DFT results

We ran r²SCAN on an O atom (bonded to 1 In and 2 Ga; 2.83 Å from the defect) at interstitial H (charge -1; as H on metal; nearest metals Zn at 1.5 Å, Ga at 2.5 Å, Ga at 2.7 Å, In at 2.9 Å and Ga at 3.0 Å) in a-InGaZnO₄ model prepared by cooling at 3 K/ps (remark: not checked against measurements; a learned potential made the glass; usually not the lowest form at this charge; includes a lasting rearrangement of the glass; without the cell's charged background, about 0.2 eV higher per unit of positive charge; with the core hole its sign may differ) and found that its initial-state O 1s binding-energy shift (relative to its element's mean in the defect-free film) is 0.24 eV and its initial-state O 1s binding-energy shift (relative to the same atom without the defect) is 0.11 eV.